{"formula": "CuAu-ordered CuInS2", "sg": "P-4m2", "case": "P substituting for In, 1 in 8", "xc": "HSE06", "remark": "doubtful: it includes the strain energy of another functional's geometry", "substitution energy [eV]": 3.43}